Computed values

IBrCl₂ (space group P1̄) / r2SCAN / principal component of the electric field gradient at the iodine nucleus -171.31 10²¹ V/m² / field-gradient asymmetry (Vxx − Vyy)/Vzz at the I nucleus 0.03 / highest ¹²⁷I NQR frequency 854.8 MHz
CsICl₄ (space group I4/mcm) / r2SCAN / principal component of the electric field gradient at the iodine nucleus -182.96 10²¹ V/m² / field-gradient asymmetry (Vxx − Vyy)/Vzz at the I nucleus 0.01 / highest ¹²⁷I NQR frequency 913.1 MHz
InI₂Br (space group I4/mmm) / r2SCAN+rVV10 / principal component of the electric field gradient at the iodine nucleus 86.19 10²¹ V/m² / field-gradient asymmetry (Vxx − Vyy)/Vzz at the I nucleus 0.00 / highest ¹²⁷I NQR frequency 430.2 MHz
indium(I) iodide (InI) (space group Cmcm) / r2SCAN+rVV10 / principal component of the electric field gradient at the iodine nucleus 1.42 10²¹ V/m² / field-gradient asymmetry (Vxx − Vyy)/Vzz at the I nucleus 0.55 / highest ¹²⁷I NQR frequency 6.70 MHz
H₅IO₃ (space group P2₁) / r2SCAN+D4 / principal component of the electric field gradient at the iodine nucleus 194.34 10²¹ V/m² / highest ¹²⁷I NQR frequency 969.9 MHz
PtIn₂I₆ (space group Fm3̄m) / r2SCAN+rVV10 / principal component of the electric field gradient at the iodine nucleus 76.31 10²¹ V/m² / field-gradient asymmetry (Vxx − Vyy)/Vzz at the I nucleus 0.00 / highest ¹²⁷I NQR frequency 380.9 MHz
AuTeI (space group P21/c) / r2SCAN / principal component of the electric field gradient at the iodine nucleus 65.50 10²¹ V/m² / field-gradient asymmetry (Vxx − Vyy)/Vzz at the I nucleus 0.02 / highest ¹²⁷I NQR frequency 326.9 MHz
β-indium(III) iodide / r2SCAN+rVV10 / principal component of the electric field gradient at the iodine nucleus 69.86 10²¹ V/m² / field-gradient asymmetry (Vxx − Vyy)/Vzz at the I nucleus 0.00 / highest ¹²⁷I NQR frequency 348.6 MHz
Ta3SeI7 (space group P63mc) / r2SCAN / principal component of the electric field gradient at the iodine nucleus -30.32 10²¹ V/m² / field-gradient asymmetry (Vxx − Vyy)/Vzz at the I nucleus 0.93 / highest ¹²⁷I NQR frequency 134.9 MHz
vacancy-ordered double perovskite Cs₂PdI₆ / r2SCAN+rVV10 / principal component of the electric field gradient at the iodine nucleus 78.85 10²¹ V/m² / field-gradient asymmetry (Vxx − Vyy)/Vzz at the I nucleus 0.00 / highest ¹²⁷I NQR frequency 393.5 MHz
Ag₃IBr₂Cl₂ (space group C2/m) / r2SCAN+D4 / principal component of the electric field gradient at the iodine nucleus 191.04 10²¹ V/m² / field-gradient asymmetry (Vxx − Vyy)/Vzz at the I nucleus 0.02 / highest ¹²⁷I NQR frequency 953.3 MHz
TaIO₂F₄ (space group C2) / r2SCAN+D4 / principal component of the electric field gradient at the iodine nucleus -201.18 10²¹ V/m² / field-gradient asymmetry (Vxx − Vyy)/Vzz at the I nucleus 0.20 / highest ¹²⁷I NQR frequency 996.5 MHz
rubidium dibromoiodide (RbIBr₂) (space group R3̄m) / r2SCAN / principal component of the electric field gradient at the iodine nucleus 165.20 10²¹ V/m² / field-gradient asymmetry (Vxx − Vyy)/Vzz at the I nucleus 0.00 / highest ¹²⁷I NQR frequency 824.5 MHz
β-tellurium monoiodide / r2SCAN / principal component of the electric field gradient at the iodine nucleus 99.64 10²¹ V/m² / field-gradient asymmetry (Vxx − Vyy)/Vzz at the I nucleus 0.01 / highest ¹²⁷I NQR frequency 497.2 MHz
TaI2ClF6 (space group C2/c), element: I / r2SCAN with spin-orbit coupling / principal component of the electric field gradient at the iodine nucleus 202.22 10²¹ V/m² / field-gradient asymmetry (Vxx − Vyy)/Vzz at the I nucleus 0.04 / ¹²⁷I quadrupolar coupling constant CQ 3364.1 MHz / highest ¹²⁷I NQR frequency 1008.8 MHz
CsICl2 (space group R-3m), element: I / r2SCAN+rVV10 with spin-orbit coupling / principal component of the electric field gradient at the iodine nucleus 172.37 10²¹ V/m² / field-gradient asymmetry (Vxx − Vyy)/Vzz at the I nucleus 0.00 / ¹²⁷I quadrupolar coupling constant CQ 2867.5 MHz / highest ¹²⁷I NQR frequency 860.3 MHz
AlI₂Br (space group C2/m) / r2SCAN+rVV10 / principal component of the electric field gradient at the iodine nucleus 53.22 10²¹ V/m² / field-gradient asymmetry (Vxx − Vyy)/Vzz at the I nucleus 0.03 / highest ¹²⁷I NQR frequency 265.5 MHz
IBr₂Cl (space group P2₁/m) / r2SCAN / principal component of the electric field gradient at the iodine nucleus 186.61 10²¹ V/m² / field-gradient asymmetry (Vxx − Vyy)/Vzz at the I nucleus 0.10 / highest ¹²⁷I NQR frequency 929.3 MHz
Te3I4Br4 (space group C2/m) / r2SCAN / principal component of the electric field gradient at the iodine nucleus 90.29 10²¹ V/m² / field-gradient asymmetry (Vxx − Vyy)/Vzz at the I nucleus 0.13 / highest ¹²⁷I NQR frequency 449.1 MHz